## wurtzite ZnO with 25% Mg on the cation sublattice, the Mg atoms filling neighboring basal planes in turn, Zn36Mg12O48 cell relaxed to zero stress, spatially uniform P reversal passing through the layered hexagonal configuration
PBEsol results
remark: the same calculation in r2SCAN+rVV10 missed its lab check; real films switch at far lower fields
Ec,int from the path's maximum slope, forward direction: 14.8 MV/cm
intrinsic coercive field from the maximum slope of the switching path, backward: 14.8 MV/cm

## aqueous cleavage of the In-O bond of In(OH)2(H2O)-OGa(OH)2(H2O) (a cluster model of an oxide of In, Ga, Zn or Sn, such as IGZO or ITO) by HF, 3 additional explicit waters, etchant concentration 1 mol/L, via initial coordination of the entering group to the metal
ωB97M-V/C-PCM//B3LYP-D4 results
remark: this method missed its lab check; the metal has fewer neighbors than in many solids, so may react far more easily than its film; the metal may hold too few waters; ωB97M-V's barriers on metals are below measured ones; forms with a further bridge, which can be much lower, were left out
Gibbs energy of activation at 25 °C taken as the largest increase from the reactants or any preceding minimum: 53.2 kJ/mol
log₁₀(k_TST/s⁻¹) per bond (25 °C, [etchant] = 1 M): 3.5

## LuSi (space group No. 63), V_Lu–V_Si complex
RPBE + transition-state theory with r²SCAN vibrations results
remark: the same calculation in r2SCAN missed its lab check on diffusion in compounds; a lower path may exist
log10(D_defect,b / cm² s⁻¹) at 300 °C: -17.2

## antipolar orthorhombic (Pbca) ZrO2 with Al on 3.12% of the cation sites, Y on 3.12% of the cation sites and compensating vacancies on 1.56% of the O sites, stress-free, one quasi-random Zr30AlYO63 cell
HSE06 on r²SCAN+rVV10 geometries results
remark: not checked against measurements
highest occupied energy level vs. that of the polar Pca2_1 polymorph, aligned on the anions: -0.12 eV
conduction band minimum relative to that of the polar Pca21 phase (aligned at the anions): 0.06 eV

## homonuclear pair of neutral thallium atoms in isolation, classical trajectories on the repulsive branch of the lowest potential curve found, at the stated c.m. energy
scalar-relativistic LDA results
remark: not checked against measurements
diffusion cross-section Q⁽¹⁾ at E = 100 eV: 6.26 Å²
diffusion cross-section Q⁽¹⁾ at E = 300 eV: 4.19 Å²
diffusion cross-section Q⁽¹⁾ at E = 1000 eV: 2.47 Å²
diffusion cross-section Q⁽¹⁾ at E = 3000 eV: 1.42 Å²

## homogeneous gas reaction in which Pt(CH3)2(CO)2 oxidatively adds H2 to afford PtH2(CH3)2(CO)2
PBE0-D3(BJ)//ωB97X-D3(BJ) results
remark: the same calculation in ωB97M-V missed its lab check on transition metals' reaction enthalpies
ΔrH(298 K): 64.4 kJ/mol

## N dangling bond (backed by three Ga) near the interface of SiO2 on the polar faces of GaN, 0.8 Å into the GaN from interface 2, the N face, (000-1), of GaN against SiO2, total charge 0, reaction: N• + H2 → N-H + H
r²SCAN+rVV10 results
remark: one path at one site in one model; the reactants have a lower arrangement; not checked against measurements
formation energy of the initial state from the neutral dangling bond and gas-phase H2: 0.47 eV

## 4H-SiC (space group P63mc), F on C's site next to N on C's site, 4H polytype, charge 0, on the C site with 4 Si at 1.89 Å and the C site with 4 Si at 1.88 to 1.90 Å, atom: Si with 1 F at 1.64 Å, 2 C at 1.83 Å and 3 Si at 2.40 to 2.65 Å, 1.6 Å from the defect
r²SCAN ΔSCF results
remark: such values missed their lab check; the frozen core may make Si's shifts 10 to 20% too large
Si 2p XPS chemical shift vs. the equivalent site in the defect-free crystal: 0.23 eV
ΔEB(Si 2p) relative to the perfect-crystal Si site average: 0.25 eV
Si 2p initial-state CLS vs. the equivalent site in defect-free bulk: 0.36 eV
screening contribution to the Si 2p binding-energy shift with respect to the corresponding site in the pristine crystal: -0.13 eV

## the gas-phase reaction AgCl(C2Me2) → AgCl + butyne, C2Me2: 2-butyne, butyne: 2-butyne
ωB97M-V//PBE0-D3(BJ) results
remark: not checked against measurements
bond-breaking enthalpy at 298 K: 107.4 kJ/mol
ΔG (298 K, 1 bar): 66 kJ/mol
ΔG (500 K, 1 bar): 38 kJ/mol
ΔG (700 K, 1 bar): 9 kJ/mol

## a-SiO2 (4.1 OH/nm²), tricarbonyl(2,3-dimethylbutadiene)ruthenium adsorbed on a full inhibitor layer of bis(dimethylamino)dimethylsilane (bound by SiMe2(NMe2)2 + H* → SiC4H12N* + C2H7N; 2.1 per nm²), less one molecule per cell,, supercell area of 1.45 nm²
rev-vdW-DF2//r²SCAN+rVV10 results
remark: not checked against measurements; one patch of a glass that a learned potential made; the reference layer relaxed to a lower form; the slab has a lower form
molecular adsorption energy (negative if bound): -0.55 eV

## monoclinic ZrO2 (space group No. 14), F-for-O substitution (F_{O}), Wyckoff position 4e, coordinated by 3 Zr and 1 O at an average distance of 2.21 Å
DD-RSH-CAM results
remark: this method missed its lab check
trap level Et − Ev (0/+): 5.84 eV
trap depth Ec − Et (0/+): 0.45 eV

## Mo self-diffusion along the coincidence interface of Mo(110) with N-terminated WC-type TaN(0001), periodic interface cell with 15:14 surface cells, 0.4° between the lattices, TaN strain 1.4% × -0.7%
r2SCAN results
remark: this method missed its lab check; an idealized interface; may depend on the cell's width
activation energy for Mo self-interstitial migration along [-111]: 4.04 eV
activation energy for Mo self-interstitial migration along [1-12]: 4.04 eV

## bulk SiGe (F-43m) in which 3.12% of the germanium sites are occupied by gallium (impurity density 7.3×10²⁰ cm⁻³), ordered alloy, periodically repeated neutral dopants, lattice constants fixed at the undoped r2SCAN values, no SOC
TASK on r²SCAN geometries results
remark: the same calculation in HSE06 missed its lab check
calculated shift in bandgap energy from the undoped to the doped crystal (host-like band edges): -0.055 eV

## 2H-WSe2 (P63/mmc) with As on 2.08% of the Se sites (6.7×10²⁰ cm⁻³), bulk layered crystal, periodic array of neutral dopants, at the undoped r2SCAN+rVV10 lattice, no spin-orbit coupling
HSE06 on r²SCAN+rVV10 geometries results
remark: not checked against measurements
ratio of doped to pristine band group velocity at the Fermi level, with supercell folding corrected for: 1
fraction of spectral weight remaining in the unfolded band at the Fermi surface (FS): 84 %
contribution of arsenic orbitals to the band on the Fermi surface (FS): 3.9 %
band weight on replaced host atom (undoped, at FS): 0.5 %

## amorphous In-Ga-Zn-O (In:Ga:Zn = 4:1:1), O atom (bonded to 3 In and 1 Zn; 3.18 Å from the defect) at an O vacancy holding one H (charge +1; as H on metal; the missing O was bonded to 4 In; nearest metals In at 2.0 Å, In at 2.3 Å, In at 2.6 Å, In at 2.6 Å and In at 3.5 Å)
LAK on r²SCAN geometries results
remark: such values missed their lab check; a learned potential made the glass
C_Q(¹⁷O): 1.52 MHz

## diamond cubic Si, F–Au defect pair (F_{i}–Au_{Si}), charge +1, spin 1/2, about Cs symmetry, nucleus: Si with 4 Si at 2.34 to 2.35 Å, 3.72 Å from the atom with the most spin
HSE06 results
remark: the isotropic part lacks core polarization
isotropic hyperfine constant a(²⁹Si): -39.6 MHz
A_dip(²⁹Si) (A∥ = A_iso + 2A_dip): -7.13 MHz

## PhEt adsorbed on Ru(10-15), PhEt: ethylbenzene
detailed balance with unit sticking on rev-vdW-DF2 results
remark: this method missed its lab check on binding energies
lg(k_des/s⁻¹) at T = 200 °C: -10.5
lg(k_des/s⁻¹) at T = 300 °C: -5.5
lg(k_des/s⁻¹) at T = 400 °C: -2.0

## amorphous In-Ga-Zn-O (In:Ga:Zn = 1:3:6), Ga atom (bonded to 4 O at 1.82 to 1.87 Å), undefected host, quenched structure no. 1
r²SCAN with semicore states results
remark: such values missed their lab check; a learned potential made the glass
⁷¹Ga C_Q: 26.3 MHz

## amorphous GaZnO_x (Ga/Zn = 1/5), Zn atom (bonded to 4 O; 3.76 Å from the defect) at an O vacancy holding one H (charge +1; as H on metal; the missing O was bonded to 4 Zn; nearest metals Zn at 1.8 Å, Zn at 1.9 Å, Zn at 1.9 Å, Zn at 2.7 Å and Ga at 3.8 Å)
r2SCAN results
remark: such values missed their lab check; a learned potential made the glass; the sign means little, as η is near 1
zinc-67 quadrupolar coupling C_Q: -24.5 MHz
asymmetry parameter η of the electric field gradient tensor: 0.93

## bare RuAl (110) substrate, surface Al atom (bonded to 6 Ru and 2 Al, and to F of the adsorbate; level with the adsorbate-free surface's top heavy atom; one of 2 alike) beside reacted NF3 (split into N (on Al and Ru) and 3 × F (on Al and Ru)), areal coverage of 1.00 per square nanometer
r²SCAN+rVV10 results
remark: other products may be lower
shortest Al-Ru bond distance: 2.52 angstrom
distance from Al to its farthest bonded Ru neighbor: 2.73 angstrom
shortest Al–Al bond length: 2.90 angstrom
d_max(Al–Al): 2.97 angstrom
Al(surface)-F(adsorbate) bond distance: 1.75 angstrom

## a shorted capacitor of wurtzite AlN (0001) between NbO2-ended SrNbO3(001) electrodes, 8 cation planes thick, cubic perovskite SrNbO3 strained to fit the film, abrupt single-domain model
r²SCAN+rVV10 results
remark: not checked against measurements
average out-of-plane polar cation–anion displacement in the bulk: 0.59 angstrom

## LaAuBi2 (space group No. 129), DFT-r2SCAN optimised crystal structure
PBEsol results
remark: without dispersion, so weakly bound layers or chains may lie too far apart
average Fermi velocity: 8.04 ×10⁵ m/s

## the gas-phase dissociative ionization e⁻ + Co(CO)(NO)(SMe2) → Co(CO)(NO)⁺ + Me2S + 2 e⁻
r²SCAN-D4//ωB97X-D3(BJ) results
remark: not checked against measurements
reaction threshold energy from thermochemistry at 0 K: 9.31 eV

## gaseous CH3C(CH2)(CH3)NH2
ωB97M-V//ωB97X-D3(BJ) results
remark: not checked against measurements
first adiabatic ionization energy (cation relaxes to a rearranged structure): 4.80 eV

## Zr5Te4 (space group No. 87), DFT-r2SCAN optimised crystal structure
r²SCAN + Boltzmann transport with a constant mean free path results
remark: not checked against measurements
transverse orbital magnetoresistance Δρ/ρ at Bλ = 100 T nm (averaged over three axes): 2.3 %
transverse orbital magnetoresistance Δρ/ρ at Bλ = 1000 T nm (averaged over three axes): 64 %
orbital Δρ/ρ (B ∥ I, three-axis average, Bℓ = 100 T nm): 1.2 %
orbital Δρ/ρ (B ∥ I, three-axis average, Bℓ = 1000 T nm): 32 %

## cyclo[CH(SiH2)CHCHCHCH] adsorbate on tetragonal MoSi2(112) with Si termination
rev-vdW-DF2 results
remark: the surface itself rearranges; some starts fell apart, so it may be short-lived
d_min(Si–Mo), adsorbate Si to surface Mo: 2.63 angstrom
minimum Si-Si bond length between adsorbate and surface: 2.86 angstrom
d_min(C–Si), adsorbate C to surface Si: 1.93 angstrom
maximum Si-H bond length within the adsorbate: 1.52 angstrom
d(Si–C) in the adsorbate: 1.93 angstrom
max. C-C bond length (adsorbate): 1.56 angstrom

## aqueous half-reaction [Sn(H2O)6]⁴⁺ + 2 e⁻ ⇌ [Sn(H2O)5]²⁺ + H2O
ωB97M-V/SMD//B3LYP-D4 with no outer waters and a literature proton hydration energy results
remark: this method missed its lab check; the method's mean absolute error on like measurements is 0.49 V
standard reduction potential vs. SHE: 1.49 V

## gas-phase reaction IrCp(CO)(PEt3) → IrCp(PEt3) + CO
PBE0-D3(BJ) results
r(Ir-C), leaving ligand, reactant geometry: 1.810 angstrom
cumulative Wiberg-Mayer bond order of the leaving ligand to the remaining fragment: 1.31
reciprocal of the compliance constant of the bond that breaks: 502 N/m
q_Bader(LG), reactant (LG = leaving group): -0.32 e
electronic dissociation energy to unrelaxed fragments: 353 kJ/mol

## aqueous Si-Cl hydrolysis on post-halogen-etch Si (Si(SiH3)3-Cl cluster) with H3O⁺ as the acid, associative attack at 1 molar etchant, with 3 more water molecules included explicitly
ωB97M-V/C-PCM//B3LYP-D4 results
remark: this method missed its lab check; probably too high, as the hydronium must stay beside the bond
Gibbs energy of activation at 25 °C taken as the largest increase from the reactants or any preceding minimum: 94.3 kJ/mol
log₁₀(k_TST/s⁻¹) per bond (25 °C, [etchant] = 1 M): -3.7

## polar orthorhombic (Pca2_1) HfO2, Y on 6.25% of cation sites, compensating O vacancies on 1.56% of O sites, uncompensated O vacancies on 3.12% of O sites, relaxed lattice parameters and positions (zero stress), one Hf30Y2O61 SQS, no configurational averaging
LDA results
remark: not checked against measurements; an electronic state is unsure
a: 5.188 angstrom
b-axis lattice parameter: 4.994 angstrom
c-axis lattice parameter: 5.008 angstrom

## dissociation of gaseous ZrCl3(O2CH)⁻ into ZrCl3 and O2CH⁻
ωB97M-V//ωB97X-D3(BJ) results
remark: not checked against measurements
ΔE of dissociation at 0 K: 3.32 eV

## a-Al2O3 (7.2 OH/nm²), reaction O-[C5H15N2Si]* + MoO2Cl2 → O-MoO2Cl* + [C5H15N2Si]Cl at a full inhibitor layer of tris(dimethylamino)(methyl)silane (bound by SiMe(NMe2)3 + H* → SiC5H15N2* + C2H7N; 1.8 per nm²), less one molecule per cell,, supercell area of 1.11 nm²
rev-vdW-DF2//r²SCAN+rVV10 results
remark: not checked against measurements; an unconfirmed saddle; one patch of a glass that a learned potential made; the slab has a lower form
ΔE‡ relative to the separated reactants: -0.19 eV
activation barrier from the adsorbed state: 1.04 eV